First-principles data

| Compound | Symmetry | Method | Result |
|---|---|---|---|
| Ba2CaUO6 | P2_1/c, no. 14 | r2SCAN meta-GGA | elastic constant (C11) 176 GPa; elastic constant (C12) 78.0 GPa; elastic constant (C13) 83.7 GPa; elastic constant (C22) 159 GPa; elastic constant (C23) 60.3 GPa; elastic constant (C33) 162 GPa |
| C20H15I2NO | P-1, no. 2 | r2SCAN+rVV10 | mean Bader charge (C) 0.07 e; mean Bader charge (H) 0.06 e; mean Bader charge (O) -1.23 e; mean Bader charge (N) -1.27 e; mean Bader charge (I) 0.12 e |
| FeCu2Al7 | P4/mnc, no. 128 | r2SCAN meta-GGA | resistivity times mean free path along worst axis 33.7 ×10⁻¹⁶ Ω m² |
| K2TaF8 | P-1, no. 2 | r2SCAN meta-GGA | magnetisation 0.055 T |
| RbMgPuSe3 | Cmcm, no. 63 | r2SCAN+rVV10 | magnetic moment 0.00 μB per atom |
| Tl6Si2O7 | P-3, no. 147 | r2SCAN meta-GGA | elastic constant (C11) 33.5 GPa; elastic constant (C12) 9.6 GPa; elastic constant (C13) 15.7 GPa; elastic constant (C33) 41.9 GPa; elastic constant (C44) 14.5 GPa; elastic constant (C14) 0.4 GPa |
| Sr3Ca4Sn3N2 | Cmmm, no. 65 | r2SCAN meta-GGA | interband ε2 (3 eV) 10; interband ε2 (5 eV) 5.8 |
| K2AgI3 | Pnma, no. 62 | r2SCAN+rVV10 | computed band gap 3.15 eV |
| TlCeHgTe3 | Cmcm, no. 63 | r2SCAN+rVV10 | electrons per atom (filled shells, Hg 5d) 9.9; band centre from the valence band top (filled shells, Hg 5d) -7.51 eV; electrons per atom (filled shells, Te 5s) 1.8; band centre from the valence band top (filled shells, Te 5s) -11.00 eV; electrons per atom (filled shells, Te 5p) 4.5; band centre from the valence band top (filled shells, Te 5p) -2.24 eV |
| Zr6CN5 | C2/m, no. 12 | r2SCAN meta-GGA | permittivity at 633 nm (ε1) -11; permittivity at 633 nm (ε2) 1.8 |
| Na3Tl3HgCl8 | R-3m | r2SCAN+rVV10 | electrons per atom (filled shells, Tl 6s) 1.9; band centre from the valence band top (filled shells, Tl 6s) -3.11 eV; electrons per atom (filled shells, Tl 6p) 0.8; electrons per atom (filled shells, Hg 5d) 10; band centre from the valence band top (filled shells, Hg 5d) -5.42 eV; electrons per atom (filled shells, Cl 3p) 5.6 |
| NiPt5Al2 | Pbam, no. 55 | r2SCAN meta-GGA | states at the Fermi level per eV per atom of its element (Ni 3d) 0.84; states at the Fermi level per eV per atom of its element (Pt 5d) 0.39; states at the Fermi level per eV per atom of its element (Al 3p) 0.10 |
| LiPa8S17 | C2/m, no. 12 | r2SCAN meta-GGA | plasma frequency 0.41 eV; rms Fermi velocity 0.66 ×10⁵ m/s; resistivity times mean free path 215 ×10⁻¹⁶ Ω m²; lowest plasma frequency 0.27 eV; highest plasma frequency 0.49 eV; resistivity times mean free path along best axis 153 ×10⁻¹⁶ Ω m² |
| Ba2RhO3F | P4/nmm, no. 129 | r2SCAN meta-GGA | electrons per atom (filled shells, Ba 5p) 5.9; band centre from the valence band top (filled shells, Ba 5p) -12.60 eV; electrons per atom (filled shells, Rh 4d) 7.3; band centre from the valence band top (filled shells, Rh 4d) -2.95 eV; electrons per atom (filled shells, O 2p) 5.0; band centre from the valence band top (filled shells, O 2p) -3.76 eV |
| CmSI | R-3m, no. 166 | r2SCAN+rVV10 | electron density of states mass 9.1 m_e; effective density of conduction states at 300 K 6.9e+20 per cm³; distance to the next conduction band of its spin 0.00 eV; hole mass 1.0 m_e; hole density of states mass 1.1 m_e; effective density of valence states at 300 K 2.8e+19 per cm³ |
| MgSnF6 | R-3 | r2SCAN shifted to the HSE06 gap | refractive index at 589 nm (across c) 1.42; refractive index at 589 nm (along c) 1.41 |
| K2TlYF6 | R3, no. 146 | r2SCAN shifted to the HSE06 gap | refractive index at long wavelengths 1.51; electronic permittivity 2.28; refractive index at 589 nm 1.53; birefringence at long wavelengths 0.003; birefringence at 589 nm 0.002; Abbe number 46 |
| NiV5(PO4)6 | P1 | r2SCAN+U | magnetisation 0.027 T |
| CaNi2O4 | I4_1/amd, no. 141 | HSE06 hybrid DFT | computed least direct gap 2.41 eV |
| Ta4NbGe3 | I4/mcm | r2SCAN meta-GGA | absorption of a small sphere in water (400 to 700 nm) 12 μm²/μm³; absorption of a small sphere in water (700 to 1350 nm) 4.5 μm²/μm³ |
| Ca3Br5Cl | Cmmm, no. 65 | r2SCAN+rVV10 shifted to the HSE06 gap | refractive index at 589 nm (along a) 1.76; refractive index at 589 nm (along b) 1.75; refractive index at 589 nm (along c) 1.78 |
| Cs4BaV6O18 | R3c | r2SCAN meta-GGA | electrons per atom (filled shells, O 2p) 4.8; band centre from the valence band top (filled shells, O 2p) -1.67 eV |
| pyrargyrite Ag3SbS3 | R3c | r2SCAN + SOC | valence spin splitting 0.00 meV; conduction spin splitting 7 meV; conduction spin splitting coefficient α 0.30 eV Å |
| CsCuCdCl6 | P312 | r2SCAN+rVV10 | electron density of states mass 15 m_e; effective density of conduction states at 300 K 1.5e+21 per cm³; distance to the next conduction band of its spin 0.03 eV; hole mass 10 m_e; hole density of states mass 18 m_e; effective density of valence states at 300 K 1.8e+21 per cm³ |
| skippenite (Bi2TeSe2) | - | r2SCAN+rVV10 | bulk modulus 33 GPa |
| CsZnCmS3 | Cmcm, no. 63 | HSE06 hybrid DFT | computed least direct gap 3.64 eV; computed band gap with spin-orbit coupling 3.40 eV |
| V12GaAs3 | Pmmm, no. 47 | r2SCAN meta-GGA | resistivity times mean free path along worst axis 15.3 ×10⁻¹⁶ Ω m² |
| Ta5Al2Sn | Fmmm, no. 69 | r2SCAN meta-GGA | mean Bader basin volume (Ta) 18.4 Å³; mean Bader basin volume (Al) 13.5 Å³; mean Bader basin volume (Sn) 21.7 Å³ |
| YMg5Rh | Cmcm, no. 63 | r2SCAN meta-GGA | resistivity times mean free path along worst axis 28.4 ×10⁻¹⁶ Ω m² |
| Ca3Bi2Te6 | R-3m, no. 166 | r2SCAN+rVV10 | field gradient Vzz (Bi) 3.42 ×10²¹ V/m²; field gradient's asymmetry (Bi) 0.00; quadrupole coupling size (Bi) 34.9 MHz; highest NQR line (Bi) 5.82 MHz |
| In3Ga3Sn | P63/m | r2SCAN meta-GGA | mean Bader charge (In) 0.13 e; mean Bader charge (Ga) -0.09 e; mean Bader charge (Sn) -0.12 e |
| Ba3Ag2Te4 | C2/m | r2SCAN+rVV10 | mean Bader charge (Ag) 0.11 e; mean Bader charge (Ba) 1.39 e; mean Bader charge (Te) -1.10 e |